Simulation summary

When AgSn (P6_3/mmc) is calculated with r2SCAN, the ε_2 at 3 eV excluding the intraband (Drude) term is 4.7 and the ε_2 at 5 eV excluding the intraband (Drude) term is 2.6. When BaLa2ScO5 (Immm) is calculated with r2SCAN, the ε_2 at 0.5 eV excluding the intraband (Drude) term is 7.1, the ε_2 at 0.75 eV excluding the intraband (Drude) term is 10, the ε_2 at 1 eV excluding the intraband (Drude) term is 7.9, the ε_2 at 1.25 eV excluding the intraband (Drude) term is 3.4, the ε_2 at 1.5 eV excluding the intraband (Drude) term is 2.1 and the ε_2 at 2 eV excluding the intraband (Drude) term is 1.7. We ran r2SCAN on ordered Mg0.5Zn0.5Ag (I-4m2) and found that its ε_2 at 3 eV excluding the intraband (Drude) term is 5.9 and its ε_2 at 5 eV excluding the intraband (Drude) term is 2.5. When Rh4Zn3Si (R-3m) is calculated with r2SCAN, the ε_2 at 3 eV excluding the intraband (Drude) term is 12 and the ε_2 at 5 eV excluding the intraband (Drude) term is 4.5. When YSc2Au6 (C2/m) is calculated with r2SCAN, the ε_2 at 3 eV excluding the intraband (Drude) term is 12 and the ε_2 at 5 eV excluding the intraband (Drude) term is 11. We ran r2SCAN on VRu3Si2 (P4/mmm) and found that its ε_2 at 0.5 eV excluding the intraband (Drude) term is 20, its ε_2 at 0.75 eV excluding the intraband (Drude) term is 15, its ε_2 at 1 eV excluding the intraband (Drude) term is 17, its ε_2 at 1.25 eV excluding the intraband (Drude) term is 20, its ε_2 at 1.5 eV excluding the intraband (Drude) term is 22 and its ε_2 at 2 eV excluding the intraband (Drude) term is 21. We ran r²SCAN+rVV10 on La2NTe (P4/nmm) and found that its ε_2 at 3 eV excluding the intraband (Drude) term is 3.1 and its ε_2 at 5 eV excluding the intraband (Drude) term is 12. When Mg4Ni2Ga3 (C2/m) is calculated with r2SCAN, the ε_2 at 0.5 eV excluding the intraband (Drude) term is 84, the ε_2 at 0.75 eV excluding the intraband (Drude) term is 47, the ε_2 at 1 eV excluding the intraband (Drude) term is 39, the ε_2 at 1.25 eV excluding the intraband (Drude) term is 30, the ε_2 at 1.5 eV excluding the intraband (Drude) term is 23 and the ε_2 at 2 eV excluding the intraband (Drude) term is 17. We ran r2SCAN on Lu5Tl3 (P63/mcm) and found that its ε_2 at 0.5 eV excluding the intraband (Drude) term is 46, its ε_2 at 0.75 eV excluding the intraband (Drude) term is 37, its ε_2 at 1 eV excluding the intraband (Drude) term is 28, its ε_2 at 1.25 eV excluding the intraband (Drude) term is 26, its ε_2 at 1.5 eV excluding the intraband (Drude) term is 25 and its ε_2 at 2 eV excluding the intraband (Drude) term is 18. We ran r2SCAN on Ca2PtAs2 (C2/m) and found that its ε_2 at 3 eV excluding the intraband (Drude) term is 11 and its ε_2 at 5 eV excluding the intraband (Drude) term is 7.1. When ZrNiSiP (P4/nmm) is calculated with r2SCAN, the ε_2 at 3 eV excluding the intraband (Drude) term is 16 and the ε_2 at 5 eV excluding the intraband (Drude) term is 12. We ran r2SCAN on YMnGe (P4/nmm) and found that its ε_2 at 3 eV excluding the intraband (Drude) term is 12 and its ε_2 at 5 eV excluding the intraband (Drude) term is 9.4.